First-principles data

* Mn4NbV3 [No. 47]: DFT (r2SCAN) electrons per atom (filled shells, Nb 4d) 4.4, band centre from the Fermi level (filled shells, Nb 4d) -2.58 eV, electrons per atom (filled shells, V 3d) 3.9, band centre from the Fermi level (filled shells, V 3d) -1.91 eV, electrons per atom (filled shells, Mn 3d) 5.8, band centre from the Fermi level (filled shells, Mn 3d) -2.41 eV
* Ge2LaYZn2 [No. 194]: DFT (r2SCAN) electrons per atom (filled shells, Zn 3d) 9.9, band centre from the Fermi level (filled shells, Zn 3d) -7.68 eV, electrons per atom (filled shells, Ge 4s) 1.5, band centre from the Fermi level (filled shells, Ge 4s) -8.97 eV, electrons per atom (filled shells, Ge 4p) 3.6, band centre from the Fermi level (filled shells, Ge 4p) -2.64 eV
* Al4GaV4 [No. 139]: DFT (r2SCAN) electrons per atom (filled shells, V 3d) 4.0, band centre from the Fermi level (filled shells, V 3d) -1.89 eV, electrons per atom (filled shells, Ga 4s) 1.0, band centre from the Fermi level (filled shells, Ga 4s) -7.48 eV, electrons per atom (filled shells, Ga 4p) 2.4, band centre from the Fermi level (filled shells, Ga 4p) -4.41 eV
* AsLaNRu [No. 129]: DFT (r2SCAN) electrons per atom (filled shells, La 5d) 1.6, band centre from the Fermi level (filled shells, La 5d) -3.41 eV, electrons per atom (filled shells, La 4f) 0.2, band centre from the Fermi level (filled shells, La 4f) -2.47 eV, electrons per atom (filled shells, Ru 4d) 7.5, band centre from the Fermi level (filled shells, Ru 4d) -2.67 eV